DFT results

Formula & System & Theory & Remark & O K-edge absorption onset shift relative to the same atom without the defect [eV] & Change in oxygen K-edge X-ray absorption centroid energy from that of the same atom without the defect [eV] \\
\hline
InGaZnO4 (amorphous) & O atom (neighbours Ga at 1.96 Å (which has 4 O), Ga at 2.00 Å (4 O), Ga at 2.02 Å (5 O), In at 2.17 Å (5 O); 2.41 Å from the defect) at an O vacancy (charge +2; the missing O was bonded to 1 In, 2 Ga and 1 Zn; nearest metals In at 2.3 Å, Zn at 2.3 Å, Ga at 2.4 Å, Ga at 2.7 Å and Ga at 2.9 Å) & r2SCAN with half a core hole & such values missed their lab check; a learned potential made the glass; includes a lasting rearrangement of the glass & -0.18 & -0.43 \\